Simulation summary

| compound | case | method | remark | result |
|---|---|---|---|---|
| α-cristobalite SiO₂(101) surface with a single-silanol density of 4.9 nm⁻² | reaction O-H* + SiMe3Cl + NMe3 → O-SiMe3* + NMe3·HCl (first ligand exchange), 1.63 nm² simulation cell | r2SCAN+rVV10 | not checked against measurements | co-adsorption energy of both molecules before reaction (negative if bound) -1.47 eV; reaction energy (from the separated reactants to the separated products) -1.01 eV; reaction energy (from the separated reactants to the separated products, at the best site found) -1.09 eV; reaction energy (from the separated reactants to the adsorbed products, before desorption) -1.42 eV; desorption energy of the gaseous product 0.41 eV |
| Si(110), with one H on each top Si atom | etch step (*Si)SiF3 + HF(g) + NH3(g) → *SiH + NH3(g) + SiF4(g) (HF breaking the last Si-Si back bond, with NH3 as the proton's relay; once the site has reacted with 2 HF), 1.25 nm² cell | r2SCAN+rVV10 | not checked against measurements | co-adsorption energy of both molecules before reaction (negative if bound) -0.96 eV |
| β-Si₃N₄(0001) with surface densities of 6.0 NH₂/nm² and 6.0 NH/nm² | etch step (*N)SiF3 + H2O(g) + H2O(g) → *NH + H2O(g) + SiF3(OH)(g) (H2O breaking the last Si-N back bond, with a second H2O as the proton's relay; once the site has reacted with 2 HF; the site also has a dative bond), in-plane supercell area: 1.50 nm2 | ωB97M-V//r2SCAN+rVV10 with a CCSD(T) cluster correction | not checked against measurements; the reference surface relaxed to a lower form | co-adsorption energy of both molecules before reaction (negative if bound) -1.06 eV |